{"formula": "NaCl-type GdP(110)", "case": "d_slab = 10.0 Å", "xc": "HSE06", "net magnetic moment μ [μB per atom]": 3.51}
{"formula": "Ru2CoNi(11-20)", "sg": "P-6m2", "case": "d_slab = 3.9 Å", "xc": "HSE06", "net magnetic moment μ [μB per atom]": 1.43}
{"formula": "Co4Ni3", "sg": "P63/m", "xc": "PBEsol", "net magnetic moment μ [μB per atom]": 1.21}
{"formula": "SrAgVTe3", "sg": "P21/m", "case": "(100) surface, 7.6 Å film", "xc": "HSE06", "net magnetic moment μ [μB per atom]": 0.33}
{"formula": "Co5Ni", "sg": "P-62m", "xc": "BEEF-vdW", "net magnetic moment μ [μB per atom]": 1.45}
{"formula": "NaFeGe2O6(001)", "sg": "C2/c", "case": "d_slab = 10.5 Å", "xc": "HISS", "remark": "not the ground state", "net magnetic moment μ [μB per atom]": 0.50}
{"formula": "NiCuAl3", "case": "(11-20) film, about 8 Å thick, with Co for the outermost Al", "xc": "HSE06", "remark": "doubtful: the result may owe much to the strain of another method's geometry", "net magnetic moment μ [μB per atom]": 0.39}
{"formula": "Ba3EuH4Cl4", "sg": "I4mm", "xc": "r2SCAN", "net magnetic moment μ [μB per atom]": 0.58}
{"formula": "TiV2Mn(100)", "sg": "Immm", "case": "d_slab = 8.8 Å", "xc": "WC", "net magnetic moment μ [μB per atom]": 0.31}
{"formula": "Fe3Al(10-11)", "sg": "P63/mmc", "case": "d_slab = 9.0 Å", "xc": "MGGAC", "net magnetic moment μ [μB per atom]": 2.01}
{"formula": "CrRh4", "sg": "I4/m", "case": "(110) surface, 12.6 Å film", "xc": "r2SCAN", "remark": "doubtful: a reported test of magnetic order or of stability may not show what is said of it", "net magnetic moment μ [μB per atom]": 0.24}
{"formula": "Cr3Fe2Ir4", "sg": "Immm", "xc": "r2SCAN+rVV10", "remark": "not the ground state", "net magnetic moment μ [μB per atom]": 1.27}